## aqueous Ga(OH)2(H2O)-PH2 + OH⁻ reaction (Ga–P cleavage, GaP cluster model), reactants plus 3 explicit H2O, etchant conc. 1 M, hydrolysis route
LC-ωPBE-D3(BJ)/SMD//B3LYP-D4 results
remark: this method missed its lab check; the change with temperature is unreliable; the metal has fewer neighbors than in many solids, so may react far more easily than its film; the metal may hold too few waters; ωB97M-V's barriers on metals are below measured ones
decadic logarithm of the Eyring–Polanyi rate per bond in s⁻¹ at 80 °C with etchant at 1 mol dm⁻³: -1.0

## aqueous-phase, H2PO4⁻-mediated Si–N hydrolysis of the SiN_x cluster model Si(OH)3-NH2, 3 additional explicit H₂O, etchant at 1 mol L⁻¹, associative reaction path
r2SCAN-D4/SMD//B3LYP-D4 results
remark: this method missed its lab check; the change with temperature is unreliable; ωB97M-V's Si-N barriers are far below those from measured etch rates
decadic logarithm of the Eyring–Polanyi rate per bond in s⁻¹ at 80 °C with etchant at 1 mol dm⁻³: 10.2
decadic logarithm of the Eyring–Polanyi rate per bond in s⁻¹ at 160 °C with etchant at 1 mol dm⁻³: 8.8